Crystal & Space group & System & Functional & Remark & Result \\
\hline
Heusler ZrAu2In & - & - & LDA & doubtful & average v_F 7.117 10⁵ m/s \\
PtBi & P6_3/mmc, hexagonal & same cell size and shape as PtSn & LDA & doubtful & average v_F 8.864 10⁵ m/s \\
CsCl-type MgPd & Pm-3m, cubic & +2% (001) biaxial strain & RPBE & doubtful & average v_F 7.238 10⁵ m/s; energy difference ΔE with respect to the unstrained lattice -3.399 meV per atom \\
PtAl3 & P-6m2, hexagonal & - & PBEsol & - & average v_F 7.173 10⁵ m/s; modulus of rigidity (Hill average) 30.17 GPa; Hill Young's modulus E_H 83.09 GPa; single-crystal elastic constant C11 138.4 GPa; single-crystal elastic constant C12 92.18 GPa; single-crystal elastic constant C13 90.15 GPa \\
AuCu3-type YIn3 & Pm-3m & -4.5% biaxial strain in the (001) plane & PBE & doubtful & average v_F 6.357 10⁵ m/s \\
B2 IrAl & Pm-3m & - & LDA & - & average v_F 4.469 10⁵ m/s \\
L11 PtCu & R-3m & +3% uniaxial strain along [0001] & PBEsol & - & average v_F 7.824 10⁵ m/s; intraband plasma frequency ω_p (isotropic average) 7.178 eV; in-plane Drude plasma frequency 7.905 eV; free-carrier plasma energy in the c direction 5.441 eV; mean ρ_0 × λ over crystal directions 7.961 10⁻¹⁶ Ω m²; ρλ figure of merit for basal-plane transport 6.774 10⁻¹⁶ Ω m² \\
D022 VAl3 & - & biaxially strained by +3% in the (001) plane, cell otherwise fixed & RPBE & - & average v_F 2.072 10⁵ m/s \\
alpha-Zr & - & [11-20] axis strained uniaxially by +1.2% & PBE & doubtful & average v_F 2.942 10⁵ m/s \\
β1-Ni3Si & - & - & PBEsol & - & average v_F 1.664 10⁵ m/s; intraband plasma frequency ω_p (isotropic average) 1.829 eV; mean ρ_0 × λ over crystal directions 24.65 10⁻¹⁶ Ω m² \\
ordered In0.5Al0.5 & Fd-3m, cubic & - & LDA & doubtful & average v_F 12.31 10⁵ m/s \\
TaP & P6_3/mmc, hexagonal & same cell size and shape as VP & r2SCAN & doubtful & average v_F 4.622 10⁵ m/s \\